DFT results

PbSe, sheet, +1% uniaxial strain in its plane, at right angles to a shortest lattice vector / DFT-LDA / ionization energy: 4.59 eV
platinum(IV) oxide, 2D form / GGA-PBE / ionization energy: 6.96 eV
molybdenum disulphide, 2D form, +3% uniaxial strain along a shortest lattice vector / r²SCAN / ionization energy: 6.01 eV
ZrSnS4, 2D form / GGA-PBEsol / ionization energy: 6.50 eV
Mn2AsPS6, sheet / HSE03 (remark: doubtful) / ionization energy: 5.35 eV
FePTe3, sheet, +4% uniaxial strain in its plane, at right angles to a shortest lattice vector, other dimensions held / DFT-LDA / ionization energy: 4.97 eV
SnSSe, sheet / DFT-LDA (remark: doubtful) / ionization energy: 6.50 eV
stannous oxide, 2D form / GGA-PBEsol / ionization energy: 5.52 eV
tin(IV) selenide, 2D form / r²SCAN / ionization energy: 6.38 eV
CaSn3O4, 2D form / GGA-PBE (remark: doubtful) / ionization energy: 5.10 eV
GeSe, sheet, +0.5% biaxial strain in its plane / DFT-LDA (remark: doubtful) / ionization energy: 5.88 eV
VSeTe, 2D form, -0.5% biaxial strain in its plane / AM05 / ionization energy: 5.13 eV
Sn2PtSSe5, 2D form / r²SCAN (remark: doubtful) / ionization energy: 5.98 eV
SnGeS2, sheet / GGA-PBE (remark: doubtful) / ionization energy: 5.12 eV
Sb2SeTe2, 2D form, -1.5% biaxial strain in its plane / PBE+D3 (remark: doubtful) / ionization energy: 5.36 eV
bismuth(III) sulfide, 2D form / rVV10 / ionization energy: 6.61 eV
Al2SeS, sheet / HSE06@PBE (remark: doubtful) / ionization energy: 6.60 eV
ordered W0.5Mo0.5S2, 2D form, +4% biaxial strain in its plane / HSE06@PBE / ionization energy: 5.77 eV
MoSeTe, sheet, -0.75% biaxial strain in its plane / GGA-PBEsol (remark: doubtful) / ionization energy: 4.81 eV
gallium(II) selenide, 2D form / PBEsol+SOC / ionization energy: 5.82 eV
GeSb2SeTe3, sheet / r²SCAN (remark: doubtful) / ionization energy: 5.23 eV
GeBi2STe3, 2D form / HSE (remark: doubtful) / ionization energy: 5.52 eV
HfZrSe4, sheet, +0.8% biaxial strain in its plane / r²SCAN / ionization energy: 5.91 eV
molybdenum ditelluride, 2D form, +3.6% biaxial strain in its plane / GGA-PBE / ionization energy: 5.07 eV